compound, space group, system, functional, solution energy of O on the C site [eV], solution energy of O on the C site at saturation [eV], O_C defect relaxation volume ΔV_rel [Å³]
orthorhombic C2GaZr4, Cmcm, oxygen dissolved at low concentration, DFT (r2SCAN), -5.70, 0.09, -2.6
orthorhombic CTiV2, Cmcm, oxygen dissolved at low concentration, DFT (r2SCAN), -3.76, 1.80, 0.2
V3SiC2, P63/mmc, dilute O solute, DFT (r2SCAN), -2.57, 1.82, 4.4